With BLYP, we obtain for Cd2MgZnO4 (P-4m2) (1 + 1 superlattice) a mean electron mass of 0.15 m_e.
With DFT-PBE, we obtain for GaBIn2P4 (P-4m2, #115) (periodic 1/1 multilayer) (remark: doubtful) a mean electron mass of 0.26 m_e.
With DFT-PBEsol, we obtain for CaPbCl4 (R-3m) (1 + 1 superlattice) a mean electron mass of 0.72 m_e.
Calculations on LiScSeS (P-6m2) (3 + 3 superlattice) with DFT-PBEsol (remark: doubtful: differences from other cells or methods may come from unequal k-meshes, smearings or other settings) yield a mean electron mass of 1.02 m_e.
With DFT-PBE, we obtain for SiGeN2O (Cm, #8) (periodic 2/2 multilayer) a mean electron mass of 0.45 m_e.
With DFT-PBEsol, we obtain for ordered Cd0.5Zn0.5S (P-4m2, #115) a mean electron mass of 0.14 m_e.
With DFT-PBEsol, we obtain for In2Al2As3Sb (C2, #5) a mean electron mass of 0.04 m_e.
Calculations on PbSnSTe (R3m) with DFT-PBEsol (remark: doubtful: the gap is so narrow that the bands may be inverted) yield a mean electron mass of 0.12 m_e.